Calculated properties

Crystal	Symmetry	Functional	Density of states at the Fermi energy [per eV per atom]
CaYIrO6	P-31c	DFT-r2SCAN	0.38